At the MS-PBEl level, a (101̄0) slab of Sc₃Ru₂PdIn₃ (P6̄2m, #189) (film thickness 19.8 Å) shows a work function of 3.68 eV. According to HSE03+SOC, a (010) slab of IrRhGe₄ (I4₁/amd, #141) (film thickness 8.3 Å) has a work function of 4.69 eV. According to r2SCAN meta-GGA, Ta₈VN₉ (Cc, #9) (intermediate pair) has a shortest distance between the two V atoms of 4.086 Å. According to HSE06 hybrid DFT, a neutral Se monovacancy (V_Se) in Ca₂Mn₂O₂SSe (P1, #1) (32-atom simulation cell) has a mean outward shift of the defect site's first shell of neighbours of -0.409 Å and a largest shift of a host atom of 0.442 Å. According to HSE06 hybrid DFT, a (010) slab of Pb₆Se₅Te (C2/m, #12) (film thickness 13.1 Å) has a computed smallest direct gap of 1.512 eV. At the r2SCAN meta-GGA level, a neutral C vacancy (site 1 of 2) in Ti6TaSiC4 (P-6m2) (48-atom cell) shows a density of states within about 0.4 eV of the Fermi level of 0.483 states/eV per atom. At the optPBE-vdW level, a neutral vanadium monovacancy (v_V) (site 1 of 2) in V₃W₅ (P4/mmm, #123) (vanadium-rich, 32 atoms/cell) (remark: doubtful: it includes the strain energy of another functional's geometry) shows a formation energy of 3.81 eV. According to r2SCAN meta-GGA, the (010) surface of CuHgSI (Pna21) (12.5 Å film) has a mean distance to the nearest neighbour of 2.377 Å, a distance between the film's outermost nuclei of 11.04 Å and a shortest distance between two atoms of 2.193 Å. According to HSE03, In₇Ag (P6̄m2, #187) has a computed band gap of 0.00 eV. At the r2SCAN+SOC level, a Zr dopant on a Nb site (Zr_Nb) in NbWCo₄ (P3̄m1, #164) (1 out of 6) (remark: doubtful: it includes the strain energy of another functional's geometry) shows a substitution energy of -0.15 eV. At the DFT (PBEsol) level, a (100) slab of GaAl₄Sb₅ (I4̄m2, #119) (film thickness 8.7 Å) shows a surface energy of 0.62 J/m2. At the r2SCAN meta-GGA level, neutral antisite Cu on the Sn sublattice (Cu_Sn) in CuSn₂GaO₄ (C2/m, #12) (32-atom simulation cell) shows a mean outward shift of the defect site's first shell of neighbours of 0.012 Å and a largest shift of a host atom of 0.150 Å.